DFT results

An F atom (in a molecule with no bond to the surface; bonded to Cl; F-Cl 1.63 Å) of intact adsorbed ClF3 on fluorinated m-HfO$_2$($\bar{1}$11) slab with 18.3 F atoms per nm² of surface (areal coverage of 0.76 per square nanometer) was studied in PBEsol ΔSCF on r2SCAN+rVV10 geometries (remark: its lab check passed, but had no case like this; the surface is metastable, as it has a lower form; partly dissociated, with a bond stretched by over 18%; a bond of the surface opens; less sure, as electrons probably drifted into a level that the hole pulls down), where its F 1s BE (vs. E$_{vac}$ of the adsorbate-free surface, one-point calibration to experiment) equals 693.72 eV.